Calculated properties

gaseous Mo(NCMe) (name: (acetonitrile)molybdenum) was studied in G0W0@ωB97X-D3(BJ)//ωB97X-D3(BJ) (remark: not checked against measurements), where its electron binding energy of occupied level 7, numbered downward from the highest with degenerate levels taken together equals 11.4 eV, its electron binding energy of occupied level 8, numbered downward from the highest with degenerate levels taken together equals 11.8 eV, its electron binding energy of occupied level 9, numbered downward from the highest with degenerate levels taken together equals 12.9 eV, its electron binding energy of occupied level 10, numbered downward from the highest with degenerate levels taken together equals 14.8 eV, its electron binding energy of occupied level 11, numbered downward from the highest with degenerate levels taken together equals 16.2 eV and its electron binding energy of occupied level 12, numbered downward from the highest with degenerate levels taken together equals 23.2 eV. Within G0W0@ωB97X-D3(BJ)//ωB97X-D3(BJ), gaseous Nb(OH)2 (name: dihydroxoniobium) (remark: not checked against measurements) is found to have an electron binding energy of occupied level 7, numbered downward from the highest with degenerate levels taken together of 29.5 eV, an electron binding energy of occupied level 8, numbered downward from the highest with degenerate levels taken together of 30.2 eV and an electron binding energy of occupied level 9, numbered downward from the highest with degenerate levels taken together of 38.8 eV. gaseous n-C6H14 (name: hexane) was studied in G0W0@ωB97X-D3(BJ)//ωB97X-D3(BJ), where its electron binding energy of occupied level 7, numbered downward from the highest with degenerate levels taken together equals 13.5 eV, its electron binding energy of occupied level 8, numbered downward from the highest with degenerate levels taken together equals 13.5 eV, its electron binding energy of occupied level 9, numbered downward from the highest with degenerate levels taken together equals 14.2 eV, its electron binding energy of occupied level 10, numbered downward from the highest with degenerate levels taken together equals 14.7 eV, its electron binding energy of occupied level 11, numbered downward from the highest with degenerate levels taken together equals 15.1 eV and its electron binding energy of occupied level 12, numbered downward from the highest with degenerate levels taken together equals 15.5 eV. Within G0W0@ωB97X-D3(BJ)//ωB97X-D3(BJ), gaseous Hf(MeCp) (name: (methylcyclopentadienyl)hafnium) (remark: not checked against measurements) is found to have an electron binding energy of occupied level 7, numbered downward from the highest with degenerate levels taken together of 13.1 eV, an electron binding energy of occupied level 8, numbered downward from the highest with degenerate levels taken together of 13.4 eV, an electron binding energy of occupied level 9, numbered downward from the highest with degenerate levels taken together of 13.8 eV, an electron binding energy of occupied level 10, numbered downward from the highest with degenerate levels taken together of 14.8 eV, an electron binding energy of occupied level 11, numbered downward from the highest with degenerate levels taken together of 14.8 eV and an electron binding energy of occupied level 12, numbered downward from the highest with degenerate levels taken together of 17.0 eV.